Simulation summary

formula  symmetry  method  remark  bulk modulus [GPa]
rhombohedral RuLiAs2O6  R3  r2SCAN  not the ground state; doubtful  49
cubic Ta-Ru-In compound TaRu2In  Fm-3m  PET-OMAD-S (machine-learned potential)  -  229